{"compound": "PaGe2Si", "space_group": "P42/mmc, tetragonal", "method": "r2SCAN meta-GGA", "E_f [eV per atom]": -0.37}
{"compound": "BaPd2Ge2", "space_group": "I4/mmm", "method": "r2SCAN meta-GGA", "ρ_calc [g/cc]": 7.35, "decomposition energy ΔE_d (compound minus competing phases) [meV per atom]": 13, "cohesion energy [eV per atom]": 4.28, "Fermi-level density of states [per eV per atom]": 0.55}
{"compound": "Ti4Nb9", "space_group": "I4/m, tetragonal", "method": "DFT (PBEsol)", "E_f [eV per atom]": 0.03}
{"compound": "CsAuO", "space_group": "Pnma", "method": "PBEsol, on the structure from r²SCAN+rVV10, of the electrons alone", "n_PBEsol": 2.041, "optical birefringence from the PBEsol functional": 0.633}
{"compound": "Ta2Ir2B7", "space_group": "P-6m2, hexagonal", "system": "spin-unpolarized", "method": "DFT (PBE)", "E_f [eV per atom]": -0.41}
{"compound": "Na2NbF6", "space_group": "P42/mnm, tetragonal", "method": "DFT (PBE)", "magnetization M [μ_B/atom]": 0.11}
{"compound": "LiYTe2", "space_group": "Fd-3m, cubic", "method": "HSE06 hybrid DFT", "calculated min. direct gap [eV]": 1.63}
{"compound": "NaFe2Zn2As3", "space_group": "P2/c, monoclinic", "method": "r2SCAN meta-GGA", "average volume per atom [Å3/atom]": 19.0}